Au1 Ca1 La3 (#221) | DFT (PBEsol) (remark: without LO-TO splitting) | ω_max(Γ): 154 cm^-1
HgSb2Se2Cl2 (C2/m) | DFT (PBEsol) (remark: without LO-TO splitting) | ω_max(Γ): 201 cm^-1
VRh (Cmmm), +1.5% biaxial strain in the (100) plane | SevenNet-0 (machine-learned potential) (remark: without LO-TO splitting) | ω_max(Γ): 283 cm^-1
PdNiGe (P4/nmm), +0.5% uniaxial strain along [110] | hybrid DFT (HSE06) (remark: without LO-TO splitting) | ω_max(Γ): 298 cm^-1
Al2 Ga2 N5 Sc1 (#160), biaxially strained by +1% in the (0001) plane | DFT (r2SCAN) (remark: without LO-TO splitting) | ω_max(Γ): 799 cm^-1
In1 O12 Sc6 Y1 (#148), cell parameters taken from Sc6YGaO12 | MACE-MPA-0 (machine-learned potential) (remark: without LO-TO splitting) | ω_max(Γ): 634 cm^-1
MgCdO2 (R3m), +3.6% biaxial strain in the (0001) plane | DFT (PBEsol) (remark: without LO-TO splitting) | ω_max(Γ): 524 cm^-1
Ba3 O8 Sb2 (#166) | DFT (r2SCAN) (remark: without LO-TO splitting) | ω_max(Γ): 773 cm^-1
Al1 Ga1 Li2 O4 (#82) | HSEsol (remark: without LO-TO splitting) | ω_max(Γ): 753 cm^-1
Al1 Si1 Te3 (#12), biaxially strained by +1.5% in the (001) plane | r2SCAN+rVV10 (remark: without LO-TO splitting) | ω_max(Γ): 500 cm^-1
TiNbMoAl (P4mm), +5.4% shear strain between [001] and [110] | hybrid DFT (HSE06) (remark: without LO-TO splitting) | ω_max(Γ): 331 cm^-1
Co4 Cu3 Ti1 (#139), cell parameters taken from TiCo4Al3 | DFT (r2SCAN) (remark: doubtful; without LO-TO splitting) | ω_max(Γ): 265 cm^-1
Al1 Au2 In1 Pd2 Ti2 (#115) | PET-OMat-S (machine-learned potential) (remark: without LO-TO splitting) | ω_max(Γ): 255 cm^-1
Al1 Ga3 N4 (#215), biaxially strained by +1.6% in the (001) plane | DFT (PBEsol) (remark: without LO-TO splitting) | ω_max(Γ): 682 cm^-1
Co4 Ge4 Zr3 (#71) | DFT (r2SCAN) (remark: without LO-TO splitting) | ω_max(Γ): 298 cm^-1
Mo1 Ta4 Ti1 (#12), under uniaxial strain of +0.75% in the [100] direction | DFT (PBEsol) (remark: without LO-TO splitting) | ω_max(Γ): 240 cm^-1